Simulation summary

| compound | space group | system | theory | result |
|---|---|---|---|---|
| tetragonal SrSnN2 | I-42d, No. 122 | - | DFT-PBEsol | theoretical band gap 1.13 eV |
| monoclinic HfTiO | P2/m, No. 10 | SL with (m, n) = (1, 1) | SevenNet-0 (machine-learned potential) | volume 13.7 Å³ per atom |
| hexagonal aluminium diboride (AlB2) | P6/mmm, No. 191 | - | r²SCAN+rVV10 | density of states within about 0.4 eV of the Fermi level 0.116 states/eV per atom |
| trigonal Zr6Ge2N | P-31m, No. 162 | - | DFT-HSE06 | energy of formation -0.58 eV per atom |